Simulation summary

[transition-state theory on r²SCAN+rVV10] amorphous SiO2 with 4.1 OH per nm², reaction [C5H9O2]* + Hf(NMe2)4 → NMe2* + [C5H9O2]Hf(NMe2)3 (Hf(NMe2)4 = tetrakis(dimethylamido)hafnium) at a full inhibitor layer of pivalic acid (bound by tBuCOOH + OH* → C5H9O2* + H2O; 2.8 per nm²), less one molecule per cell,, 1.45 nm² cell, gas at 10 Pa (remark: not checked against measurements; an unconfirmed saddle; one patch of a glass that a learned potential made; the separated products may be too high; the slab has a lower form; with estimated vibrations): log10 of the net turnover frequency in s⁻¹ at 150 °C, neglecting competing reactions = -9.1, log10 of the net turnover frequency in s⁻¹ at 250 °C, neglecting competing reactions = -8.4, log10 of the net turnover frequency in s⁻¹ at 350 °C, neglecting competing reactions = -7.9